First-principles data

gaseous OsO3(OH)I
functional: ωB97X-D3(BJ)
electric dipole moment: 0.41 D

reaction Ti(N(CH3)2)2Cl2* → Ti(N(CH3)2)2Cl* + Cl* on Al-terminated Al3Ti(110) precovered with 2.9 N(CH3)2 per nm², lateral cell area: 1.4 nm²
functional: r²SCAN+rVV10//rev-vdW-DF2
remark: the same calculation in rev-vdW-DF2 missed its lab check on clean surfaces' barriers; the barrier may be too high, as the path starts above the reactants' lowest state; may include the slab's own magnetism; the program warned about an electronic state; the layer rearranges into a higher form than its reference, and a lower one may exist
transition-state energy referenced to the vapor-phase reactant: -0.27 eV
ΔEa,app (covered − clean), with gas-phase reference states: 1.54 eV

alpha-aluminum(III) oxide, calcium-chlorine pair (CaAl–ClO), charge +1, spin 1/2, about C1 symmetry, nucleus: Al with 6 O at 1.80 to 2.04 Å, 2.01 Å from the atom with the most spin
functional: r²SCAN on HSE06 geometries
²⁷Al CQ: 5.34 MHz
local spin population from Voronoi analysis: -0.006 electrons

monoclinic hafnium(IV) oxide, fluorine-strontium pair (FO–SrHf), charge 0, spin 1/2, on the O site with 3 Hf at a mean 2.08 Å, about C1 symmetry, nucleus: Hf with 7 O at 2.03 to 2.27 Å, 3.91 Å from the atom with the most spin
functional: DD-PBE0 on HSE06 geometries
remark: this charge is never the stable one
local spin population from Voronoi analysis: 0.007 electrons

the reaction SiH3N(CH3)2* → SiH2N(CH3)2* + H* on Si-terminated tetragonal WSi2(112) precovered with 14.5 F per nm², 1.24 nm² cell
functional: rev-vdW-DF2
remark: this method missed its lab check on clean surfaces' barriers; the surface itself rearranges; the layer rearranges into a higher form than its reference, and a lower one may exist; the layer has a lower arrangement that the search missed; may include a further rebuilding of the surface
activation energy from the adsorbed reactant: 1.00 eV

beta-gallium sesquioxide, iron-indium pair (FeGa–InGa), charge 0, spin 5/2, on the Ga site with 6 O at a mean 2.00 Å and the Ga site with 6 O at a mean 2.00 Å, about C1 symmetry, nucleus: O with 2 Ga at 1.83 to 1.94 Å and 1 Fe at 1.95 Å, 1.95 Å from the atom with the most spin
functional: hybrid DFT (HSE06)
principal component of A(¹⁷O) with the smallest absolute value: -9.50 MHz
intermediate-magnitude principal value of the ¹⁷O hyperfine tensor: -12.5 MHz
largest-magnitude principal value of the ¹⁷O hyperfine tensor: -18.8 MHz
A_iso^core(¹⁷O): 3.68 MHz

Me-amd loss from adsorbed Al(Me-amd)Cl2 on Al-terminated NiAl(100), giving adsorbed AlCl2 and adsorbed Me-amd, Me-amd: N,N'-dimethylacetamidinate
functional: rev-vdW-DF2
d(Al–N) at the transition state for the bond being cleaved: 2.76 Å
magnitude of the TS imaginary frequency with the slab atoms held fixed: 87 1/cm
net Bader charge of the adsorbate at the transition state: -1.75 e
ZPE difference between transition state and initial state: 0.01 eV

reaction HI* → H* + I* on Ir(111) precovered with 3.1 acac per nm², 1.61 nm² cell, acac: acetylacetonate
functional: harmonic transition-state theory on r²SCAN+rVV10//rev-vdW-DF2
remark: the same calculation in rev-vdW-DF2 missed its lab check on clean surfaces' barriers; the layer has a lower arrangement that the search missed; the barrier may be far too high, as the path may not begin at the reactant's lowest pose; the layer rearranges into a higher form than its reference, and a lower one may exist; the search may have missed a lower arrangement of the layer; the saddle is mainly another motion than the bond's breaking
base-10 logarithm of the forward reaction rate constant in s⁻¹ at 200 °C: 7.2
base-10 logarithm of the forward reaction rate constant in s⁻¹ at 300 °C: 8.0
base-10 logarithm of the forward reaction rate constant in s⁻¹ at 400 °C: 8.6
base-10 logarithm of the reaction probability per incident gas molecule at 300 °C, if not blocked by the layer: -4.1

amorphous ternary oxide containing indium and gallium in a mole ratio of 1 to 2, O atom (bonded to 3 Ga; 3.93 Å from the defect) at an O vacancy (charge 0; the missing O was bonded to 1 In and 2 Ga; nearest metals Ga at 1.5 Å, In at 1.9 Å, Ga at 2.4 Å, In at 3.2 Å and Ga at 3.6 Å)
functional: HSE06 on r²SCAN geometries
remark: such values missed their lab check; a learned potential made the glass
oxygen-17 quadrupolar coupling C_Q: 5.79 MHz

MgZnSe2 in #115, carbon dopant on a selenium site (CSe), alloy with an ordered atomic arrangement
functional: r²SCAN+rVV10
remark: this charge state isn't settled
nearest-neighbour C–Se distance, charge state +2: 1.87 Å
displacement of C from the lattice site in charge state +2: 1.43 Å
nearest-neighbour C–Zn distance, charge state 0: 2.03 Å
displacement of C from the lattice site in charge state 0: 0.16 Å

clean (100)-oriented MgO surface, surface Mg atom (bonded to 5 O, and to F of the adsorbate; level with the adsorbate-free surface's top heavy atom; one of 3 alike) beside intact adsorbed hexafluorobutadiene, surface concentration Γ = 0.71 nm⁻²
functional: HSE06 ΔSCF on r²SCAN+rVV10 geometries
remark: its lab check passed, but had no case like this; its calibration, in a metal, may not carry over; at best metastable, as a reacted form is lower
Mg 2p3/2 core-level binding energy (CLBE, from the surface's pre-adsorption vacuum level, aligned to one measured peak): 54.13 eV

an extra O atom in amorphous W2N, in one cell, at the highest saddle of the easiest endless path, with nearby atoms W 1.96, W 2.03, W 2.05 Å away, without zero-point energy
functional: RPBE on rescaled r²SCAN geometries
remark: not checked against measurements; a cell of the glass isn't fully settled; the settled glass's own saddles weren't calculated, which makes the barrier unsure; one hop may have a higher saddle; for H in metallic glasses such barriers are mostly above the measured ones; a learned potential made the glass
permeation activation energy (per atom, referenced to gas-phase triplet O2): -0.37 eV

the gas-phase protolysis Ti(N(CH3)2)4 + (CH3)3CNH2 → Ti((CH3)3CNH)(N(CH3)2)3 + HN(CH3)2
functional: ωB97X-D3(BJ)
Ti–N bond distance (reacting bond, first reactant): 1.90 Å
Mayer bond index for the Ti-N bond that reacts in the first reactant: 0.96
Hirshfeld charge of Ti in the first reactant: 0.51 e
length of the reacting H–N bond in the second reactant: 1.02 Å
Mayer bond order of the reacting H-N bond in the second reactant: 0.99

aqueous oxidation of the Ge-Si bond of GeH2-Si on an edge of a ten-atom cage cut from silicon and capped with H, as on a (100) face, with Si elsewhere (a cluster model of SiGe) by peracetic acid, 3 additional explicit water molecules, 1 M etchant, stepwise oxidation
functional: ωB97M-V/SMD//B3LYP-D4
remark: this method missed its lab check
electronic energy ΔE of the prereaction complex referenced to the free reactants: -34.3 kJ mol⁻¹
TS1 electronic energy relative to the free reactants (Si-O bond forms): 44.4 kJ mol⁻¹
ΔE_INT with the bond unbroken vs. separated reactants: 43.5 kJ mol⁻¹
electronic energy of the second transition state relative to the separated reactants (Ge-O forms, Ge-Si breaks, O-O breaks and H transfer): 60.4 kJ/mol
E_elec(PC) rel. to isolated reactants: -437.9 kJ mol⁻¹

Si0.5Ge0.5(100)(2×1) with two H per dimer (one on each atom), etch step (*GeH)(*Si)2SiH + Cl2(g) → (*Si)2SiHCl + *GeHCl (Cl2 breaking the Si-Ge dimer bond), Si site with initial bond lengths Si–H 1.49 Å, Si–Si 2.35 and 2.36 Å, Si–Ge 2.46 Å, cleavage of the 2.46 Å bond, 1.22 nm² surface cell
functional: HSE06-D3(BJ)//r²SCAN+rVV10
remark: not checked against measurements; one random arrangement of the alloy
reactant adsorption energy (negative if bound): -0.25 eV
reaction energy from separated reactants to product at the most favorable site found: -3.43 eV

V_Si near the nitrided SiO2/4H-SiC interface on the polar faces, 1.3 Å into the 4H-SiC from interface 2, the C face, (000-1), of 4H-SiC against nitrided SiO2, at a site bonded to 2 C + 2 N
functional: hybrid DFT (HSE06)
remark: one site in one model; the defect moves or rebonds away from this site; this method missed its lab check
isotropic part of the C-13 hyperfine tensor on the atom with the most spin, charge state +1: 102.6 MHz

amorphous ternary oxide containing gallium and zinc in a mole ratio of 1 to 1, Zn atom (bonded to 4 O; 3.57 Å from the defect) at interstitial H (charge +1; as a hydroxyl; nearest metals Ga at 2.4 Å, Zn at 2.6 Å, Ga at 3.2 Å, Zn at 3.4 Å and Zn at 3.6 Å)
functional: DFT (r2SCAN)
remark: such values missed their lab check; a learned potential made the glass; includes a lasting rearrangement of the glass
⁶⁷Zn quadrupole coupling C_Q (eQV_zz/h): 21.6 MHz
quadrupolar asymmetry parameter ηQ: 0.56

amorphous ternary oxide containing indium and zinc in a mole ratio of 1 to 1, Zn atom (bonded to 4 O; 2.16 Å from the defect) at an O vacancy (charge +2; the missing O was bonded to 1 In and 3 Zn; nearest metals In at 1.9 Å, Zn at 2.2 Å, Zn at 2.6 Å, Zn at 3.0 Å and Zn at 3.3 Å)
functional: DFT (r2SCAN)
remark: not checked against measurements; a learned potential made the glass; includes a lasting rearrangement of the glass; without the cell's charged background, about 0.2 eV higher per unit of positive charge; with the core hole its sign may differ
initial-state chemical shift of the Zn 1s binding energy from its mean in the defect-free film: 0.42 eV
Zn 1s binding energy shift in the initial-state approximation, relative to the same atom without the defect: 0.40 eV

amorphous InGaZnO_x (In/Ga/Zn molar ratio 5/1/3), In atom (bonded to 5 O; 2.87 Å from the defect) at an O vacancy holding two H (charge 0; as two H on metals; the missing O was bonded to 2 In, 1 Ga and 1 Zn; nearest metals Zn at 2.1 Å, Ga at 2.1 Å, In at 2.2 Å, In at 2.3 Å and In at 3.4 Å)
functional: DFT (r2SCAN)
remark: not checked against measurements; a learned potential made the glass; with the core hole its sign may differ
initial-state chemical shift of the In 1s binding energy from its mean in the defect-free film: -0.17 eV
In 1s binding energy shift in the initial-state approximation, relative to the same atom without the defect: -0.11 eV

hydroxylated m-ZrO2(-111) at a bridging OH coverage of 4.5 nm⁻², N atom (bonded to 2 N, and to Zr of the surface) of intact adsorbed benzotriazole, surface concentration Γ = 0.75 nm⁻²
functional: r²SCAN+rVV10
remark: at best metastable, as a reacted form is lower; a bond of the surface opens
shortest N-N bond distance: 1.30 Å
upper end of the N–N bond-length range: 1.33 Å
d(N–Zr_surf): 2.40 Å
height h above the top non-H atom of the adsorbate-free slab: 1.1 Å

amorphous ternary oxide containing indium and zinc in a mole ratio of 1 to 2, O atom (neighbours Zn at 1.92 Å (which has 4 O), Zn at 1.95 Å (4 O), Zn at 1.96 Å (4 O), Zn at 2.01 Å (4 O)), quenched, defect-free, sample ID 2, 1 eV broadening applied, energy calibrant: measured ZnO peak
functional: r²SCAN with half a core hole
remark: such values missed their lab check; a learned potential made the glass
O K-edge absorption onset at a cross section of 0.25 Mb: 532.09 eV
O K-edge XAS centroid (528–548 eV): 538.99 eV
1st peak energy in O K-XANES (of 4 peaks): 535.0 eV
O K-edge NEXAFS peak energy (2nd peak out of 4): 537.3 eV
O K-edge photoabsorption peak location (no. 3 of 4): 541.8 eV
O K-edge NEXAFS peak position (4th of 4): 546.1 eV

hafnium(III) nitride (HfN) in #225, interstitial beryllium (Be_{i})
functional: optB86b-vdW on r²SCAN geometries
remark: not checked against measurements; it pushes an atom of N off its site
heat of solution of Be from bulk beryllium: 5.08 eV

clean Al(111), band of the antisymmetric C-H stretch of CH3 bonded to Si (4 modes per cell) at the reacting site after the step SiMe3* → SiMe2* + Me* (earlier: SiMe3(NMe2) dissociates at its bond to NMe2), A_cell = 1.1 nm²
functional: r²SCAN+rVV10
remark: not checked against measurements; the product may have lower forms
infrared intensity per cell for polarization perpendicular to the surface: 5.4 km/mol

TaN(111)/Al(111) contact (N-terminated rock-salt TaN, fcc Al), bottom layer named first, 13:16 surface-cell coincidence, residual strain ≤ 0.4%, close-packed rows at 14° to those of the preceding crystal
functional: PBEsol with spin–orbit coupling + Landauer transport
remark: the same calculation in r2SCAN missed its lab check on sharp joins of pure metals; an idealized interface; a layer is distorted or partly rebuilt
area-specific resistance: 4.08 fΩ m²
Landauer conductance divided by cross-sectional area: 0.2112 ×10¹⁵ S/m²

zinc-blende GaAs in F-43m, Te on As's site next to a vacancy of Ga, net spin 2 μB at charge 0 and 1 μB at charge -1
functional: DD-r²SCAN
remark: such values missed their lab check
effective phonon energy at charge 0, 0/-1 configuration coordinate: 10 meV
E(q = -1, Req of q = 0) − E(q = -1, Req of q = -1): 0.17 eV
S (q = -1, from the q = 0 geometry): 12
effective phonon energy at charge -1, 0/-1 configuration coordinate: 13 meV
full width at half maximum of the emission band at 0 K for electron capture at charge 0: 0.12 eV

Zn_Ti at the (113) twin boundary in C54 TiSi2, one solute atom per 0.72 nm², Miller indices for the setting with short a, intermediate b and long c
functional: RPBE
remark: not checked against measurements
E_seg at the most stable segregation site, relative to a substitutional site in bulk TiSi2 (negative if bound): -1.53 eV

amorphous In-Ga-Zn oxide (In:Ga:Zn = 1:2:1), O atom (bonded to 2 Ga and 1 Zn; 3.13 Å from the defect) at an O vacancy (charge +2; the missing O was bonded to 2 In and 1 Ga; nearest metals Ga at 2.4 Å, In at 2.4 Å, In at 2.4 Å, Zn at 3.0 Å and In at 3.6 Å)
functional: DFT (r2SCAN)
remark: not checked against measurements; a learned potential made the glass; without the cell's charged background, about 0.2 eV higher per unit of positive charge; with the core hole its sign may differ
initial-state chemical shift of the O 1s binding energy from its mean in the defect-free film: 0.45 eV
O 1s binding energy shift in the initial-state approximation, relative to the same atom without the defect: 0.75 eV

rhodium aluminide (RhAl) in #221, Y dissolved, element-rich limits at μi = μi(pure element) or where a vacancy formation energy reaches zero, other compounds neglected
functional: PBEsol on r²SCAN geometries
remark: the same calculation in r2SCAN missed its lab check; may not be converged with the cell's size; this route is in doubt
equilibrium Ea for Rh-vacancy-assisted diffusion from the ground-state site, Rh-rich: 9.79 eV
Q (V_Rh mechanism, equilibrium, Al-rich, from the most stable site): 3.99 eV

hydroxylated α-cristobalite SiO2(101) with 4.9 single silanols per nm², reaction O-GaEt2* → O-Ga(CH2CH2)* + C2H6 (hydrogen transfer between ligands; following O-H* + GaEt3 → O-GaEt2* + C2H6; the grafted Ga is bonded to one O and one OH of the surface), lateral cell area of 1.63 nm²
functional: ωB97M-V//r²SCAN+rVV10
remark: not checked against measurements
energy of reaction to the separated products: 2.46 eV

oxidation of the Si-H bond of Si(SiH3)2F-H by H2O2 in NH3-containing aqueous solution, Si(SiH3)2F-H modelling Si, 3 more explicit waters, c(etchant) = 1 mol/L, etchant preassembled, oxidation in multiple steps
functional: ωB97M-V/SMD//B3LYP-D4
remark: this method missed its lab check
ΔG(separated reactants → reactant complex) at 25 °C: 21.5 kJ mol⁻¹
free energy of the adduct intermediate relative to the isolated reactants at 25 °C: 0.9 kJ mol⁻¹
relative Gibbs energy of the post-reaction complex (25 °C, separated reactants as zero): -422.1 kJ mol⁻¹

amorphous ternary oxide containing gallium and zinc in a mole ratio of 2 to 1, O atom (bonded to 3 Ga; 3.44 Å from the defect) at an O vacancy holding one H (charge +1; as H on metal; the missing O was bonded to 2 Ga and 2 Zn; nearest metals Zn at 1.9 Å, Ga at 1.9 Å, Zn at 2.4 Å, Ga at 2.4 Å and Zn at 3.4 Å)
functional: HSE06 on r²SCAN geometries
remark: such values missed their lab check; a learned potential made the glass
oxygen-17 quadrupolar coupling C_Q: 5.33 MHz

V_As+H near the interface of Al2O3 and In-terminated InAs(001), interface 1 (cation-terminated upper (001) face of InAs under Al2O3), 2.0 Å into InAs
functional: HISS
remark: one site in one model; a metastable level in HSE06; includes a wider rearrangement of the stack; its depth differs with its charge; the same calculation in HSE06 missed its lab check
thermodynamic charge-state transition energy (+1/0) from the valence band top of InAs: 0.40 eV